1. chalcopyrite zinc germanium diarsenide: PBEsol bulk modulus 68 GPa
2. Na3AsS2Se2 [P21, #4]: PET-OMAD-S (machine-learned potential) bulk modulus 24 GPa
3. In2AlGaS6 (indium aluminum gallium sulfide) [P1, #1]: PET-OMAD-S (machine-learned potential) bulk modulus 26 GPa
4. In2Ga2AlAs5 (indium gallium aluminum arsenide) [Cm, #8]: PET-OMat-S (machine-learned potential) bulk modulus 55 GPa
5. Nb4CN [P21/m]: PBEsol bulk modulus 243 GPa
6. Zn2Cd2Se2STe [Pmm2, #25]: PET-MAD-S 1.6 (machine-learned potential) bulk modulus 52 GPa
7. InGaAl2S6 (indium gallium aluminum sulfide) [R3, #146]: PET-OMat-S (machine-learned potential) bulk modulus 84 GPa
8. ordered Sn0.5Si0.5O2 [Cmmm, #65]: PBEsol bulk modulus 241 GPa
9. barium iron tantalate [P4/mmm, #123]: PBEsol bulk modulus 146 GPa
10. Y2Ni2SiTe [R3m, #160]: LDA bulk modulus 105 GPa
11. PbGeBi2Te5 [P1, #1]: PET-OMAD-S (machine-learned potential) bulk modulus 29 GPa
12. PbCdTe2 (lead cadmium telluride) [Pmn21, #31]: PET-OMAD-S (machine-learned potential) (remark: doubtful: it relaxed to a cell whose proportions differ from the given one's by over 8%) bulk modulus 26 GPa